Computed values

Crystal; Symmetry; System; Method; Remark; Result
isolated neutral F–La diatomic system; -; different orbitals for different spins, lowest state found; scalar-relativistic r2SCAN; the basis may hold a barely bound electron too tightly; net number of unpaired spins at a separation of 0.35 Å 0.00
cubic In2O3; -; pair made of F at an interstitial site and O-site F, charge +1, spin 1/2, about C1 symmetry, nucleus: In with 6 O at 2.11 to 2.21 Å, 4.52 Å from the atom with the most spin; DD-PBE0 on HSE06 geometries; -; "CQ(¹¹⁵In) -133 MHz; ∫(ρ↑ − ρ↓) dV over the atom's Voronoi cell 0.000 electrons"
Ta; #229; substitutional Li solute on the Ta site at a coherent (112) twin boundary, with an in-plane translation away from the ideal structure; r²SCAN; "not checked against measurements; the reference site may not be converged"; "ΔE_seg (site adjacent to the fault plane, nearest position, negative = segregation favored) -0.066 eV; segregation energy at the lowest-energy site near the fault (negative = bound) -0.184 eV"
2L-WS2 on 1L-MoS2 (AbA BaB AbA stacking); -; anion positions in capital letters, lowest plane first, strained to remove the lattice mismatch; LDA; "not checked against measurements; the LDA lacks long-range dispersion"; interlayer binding energy Eb per interface 12.74 meV Å⁻²
4H-SiC; P63mc; Hg on Si's site, on the hexagonal site of Si, net spin 2 μB at charge 0 and 1 μB at charge -1; r²SCAN; such values missed their lab check; "lattice relaxation energy in charge state 0, starting from the relaxed structure of charge state -1 0.24 eV; mean number of phonons emitted (Huang–Rhys factor) on relaxing in charge state 0 from the charge -1 geometry 5.2; effective phonon frequency ħΩ for charge state 0 in the 0/-1 configuration coordinate diagram 34 meV; lattice relaxation energy in charge state -1, starting from the relaxed structure of charge state 0 0.25 eV; mean number of phonons emitted (Huang–Rhys factor) on relaxing in charge state -1 from the charge 0 geometry 5.0; effective phonon frequency ħΩ for charge state -1 in the 0/-1 configuration coordinate diagram 37 meV"
gaseous InBr3(NHMe2); -; name: tribromo(dimethylamine)indium; binary-encounter-Bethe (BEB) theory on Hartree-Fock orbitals with an ωB97M-V threshold; not checked against measurements; "Maxwellian electron-impact ionization rate coefficient at Te = 2 eV 7.2e-16 m³/s; Maxwellian electron-impact ionization rate coefficient at Te = 3 eV 5.8e-15 m³/s; Maxwellian electron-impact ionization rate coefficient at Te = 5 eV 3.6e-14 m³/s; Maxwellian electron-impact ionization rate coefficient at Te = 10 eV 1.7e-13 m³/s"
SiO2 on Si0.75Ge0.25(110) strained to Si; -; "O atom (bonded to 2 Si at 1.64 Å with an angle of 149°; 2.5 Å from the defect's centre; 2.9 Å into the amorphous SiO2 from the interface) at an O vacancy (charge 0; 0.9 Å into the amorphous SiO2 from the interface) in a stack"; HSE; one small model of the interface; O IAO charge (ground state) -0.91 e
α-quartz SiO2(10-10) with 7.6 vicinal silanols per nm²; -; etch step (*O)3Si(OH) + HF(g) → (*O)3SiF + H2O(g) (HF replacing OH, with a neighbouring group of the surface as the proton's relay), cell area 1.31 nm²; rev-vdW-DF2//r2SCAN+rVV10; not checked against measurements; "energy change on adsorption of the intact reactant (negative if bound) -0.63 eV; overall reaction energy (isolated reactants to isolated products) 0.05 eV; ΔE_rxn from isolated reactants to adsorbed products (before desorption) -0.28 eV; E_des of the gaseous product 0.33 eV"